First-principles data

When Na2CrTi3(PO4)6 (space group P1, No. 1) is calculated with r2SCAN+U, the ΔE_hull is 11 meV/atom and the density is 2.98 g/cm3.
We ran r2SCAN+rVV10 on the strontium tin selenide SrSn4Se5 (space group Immm, No. 71) and found that its ΔE_hull is 53 meV/atom, its cohesive energy Ec is 3.74 eV/atom, its density is 5.73 g/cm3 and its ΔEf with SOC is -0.798 eV/atom.